Simulation summary

According to RPBE//r2SCAN+rVV10, the reaction Pb* + F* + Hhfac(g) → Pb(hfac)* + HF(g) at a top Pb atom (originally bonded to 7 F) on beta-PbF<sub>2</sub> (111) (1.35 nm² cell) (remark: not checked against measurements) has a reaction energy of ligand uptake of 1.38 eV.

According to rev-vdW-DF2//r2SCAN+rVV10, the reaction Hf* + Hacac(g) → Hf(acac)* + H* (on O) at a top Hf atom (originally bonded to 5 O) on clean amorphous HfO<sub>2</sub> surface (1.19 nm² cell) (remark: not checked against measurements; one patch of a glass that a learned potential made) has a reaction energy of ligand uptake of -2.75 eV.

According to HSE06-D3(BJ)//r2SCAN+rVV10, the reaction Al* + NH3(g) → Al(NH3)* at a top Al atom (originally bonded to 3 F and 3 O) on fluorinated α-Al<sub>2</sub>O<sub>3</sub>(0001), θ(F) = 10.2 nm⁻² (in a rebuilt form of the surface, 1.37 nm² cell) (remark: not checked against measurements; a state may be metastable; the starting site has a lower form; the surface has many rebuilt forms, and lower ones may exist) has a reaction energy of ligand uptake of -2.25 eV.

According to r2SCAN+rVV10, the reaction ZrH2* + F* + H2(g) → ZrH3* + HF(g) at a top Zr atom (originally bonded to already come out onto the surface, 6.4 Å from its site, and has 6 F) on fluorinated monoclinic ZrO<sub>2</sub>(-111) surface at a F coverage of 18.0 nm⁻² (in a rebuilt form of the surface, 1.33 nm² cell) (remark: not checked against measurements; includes a rearrangement of the surface; the surface has many rebuilt forms, and lower ones may exist; the surface is metastable, as it has a lower form) has a reaction energy of ligand uptake of 1.79 eV.